Simulation summary

formula & space group & case & measured & functional & remark & calculated smallest direct gap [eV] \\
\hline
MgAg2SiSSe3 & Cm & - & - & r²SCAN & - & 1.437 \\
S6Sn2Te & P-31m & 2D form, thickness of 4 layers & - & HSE12s & - & 2.108 \\
CsCl2 & C2/m & (010) surface, 9.4 Å film & - & HSE06 & - & 2.876 \\
GeSi2 & P21/m & - & - & HSE06 & - & 1.196 \\
YAl3O6 & - & (100) film, about 10 Å thick (on the ordered crystal's own axes) & - & HISS & - & 4.965 \\
cesium zinc arsenide CsZnAs & P-6m2 & (11-20)-oriented surface, film 4.2 angstroms in thickness & - & PBEsol+D3 & - & 1.587 \\
IKO3 & P21/m & - & IKO3 (P1): optical gap 4.02 eV (single crystal, 298 K, optical absorption edge) & HSE06@PBE & - & 4.135 \\
B4CO4 & - & (110) film, about 12 Å thick (on the ordered crystal's own axes) & - & HSE06 & - & 6.352 \\
lutetium yttrium oxide LuYO4 & Cm & (010)-oriented surface, film 9.1 angstroms in thickness & - & HSE06 & - & 3.796 \\
AlAs3In4Sb2 & Cm & - & - & HSE06 & - & 0.266 \\
Cd2Se2Te3Zn3 & Cm & - & - & N12-SX & - & 1.750 \\
(110)-oriented GaInSSe surface & Pmn21 & film 11.8 angstroms in thickness & - & LDA & doubtful: the cells may differ in a second way, such as a distortion that only some of them made, so their differences needn't come from the stated change & 1.627 \\
HgZn4Se2Te3 & R3m & (11-20) surface, 4.2 Å film & - & HISS & - & 3.182 \\
Ba2AuP & - & (110) film, about 8 Å thick (on the ordered crystal's own axes) & - & PBEsol+D3 & - & 0.305 \\
(100)-oriented S2SeY2 surface & Immm & film 12.0 angstroms in thickness & - & HSE06 & - & 2.332 \\
(101)-oriented FPRaZn surface & P4/nmm & film 7.6 angstroms in thickness & - & SOGGA & - & 1.120 \\